formula & space group & theory & remark & result \\
\hline
Na2HfReO6 & I4/m & r2SCAN meta-GGA & - & 5d orbital population per Hf atom (occupied states) 1.9; Hf 5d-band center vs. E$_{F}$ (occupied states) -5.48 eV; 5d orbital population per Re atom (occupied states) 4.0; Re 5d-band center vs. E$_{F}$ (occupied states) -6.49 eV; 2p orbital population per O atom (occupied states) 4.9; O 2p-band center vs. E$_{F}$ (occupied states) -4.81 eV \\
KSrInCl6 & P-31c & r2SCAN+rVV10 shifted to the HSE06 gap & - & n$_{o}$(589 nm) 1.68; refractive index along the c axis at 589 nm 1.67 \\
C3H8N4O2 & P21/c & r2SCAN+rVV10 & - & CBM effective mass 7.80 m_0 \\
CsTlMnCl$_{4}$ (cesium thallium manganese chloride) & No. 11 & r2SCAN+U+rVV10 shifted to the HSE06 gap & - & long-wavelength refractive index 1.80; electronic part of the relative permittivity (ε$_{el}$) 3.26; RI at 589 nm 1.84; double refraction at long wavelengths 0.045; birefringence Δn at 589 nm 0.050; Abbe number 30 \\
Li$_{4}$SmY$_{3}$Te$_{8}$ (lithium samarium yttrium telluride) & No. 166 & HSE06 hybrid DFT & 4f levels left out & calculated electronic band gap 1.53 eV \\
RbLi2P & No. 59 & r2SCAN+SOC & - & SOC-corrected r2SCAN band gap 1.25 eV \\
Na$_{2}$Al$_{2}$SnO$_{6}$ (sodium aluminum tin oxide) & No. 162 & r2SCAN shifted to the HSE06 gap & - & photon energy at which the direct absorption coefficient reaches 1 μm⁻¹ 5.82 eV; calculated absorption onset relative to the band gap 0.15 eV; photon energy at which the direct absorption coefficient reaches 10 μm⁻¹ 6.19 eV; absorption coefficient at 589 nm from direct transitions 0.00 per μm; ideal PCE at 0.5 μm absorber thickness (direct transitions only) 0.0 % \\
KCuAu$_{2}$S$_{2}$ (potassium copper gold sulfide) & No. 12 & r2SCAN+rVV10 shifted to the HSE06 gap & - & long-wavelength refractive index 2.50; electronic part of the relative permittivity (ε$_{el}$) 6.27; RI at 589 nm 2.79; double refraction at long wavelengths 0.353; birefringence Δn at 589 nm 0.552; photon energy at which the direct absorption coefficient reaches 1 μm⁻¹ 2.43 eV \\